compound  symmetry  method  mean distance from P to its 3 nearest neighbours [Å]
P2Te3  C2/m, #12  r²SCAN+D3(BJ)  2.629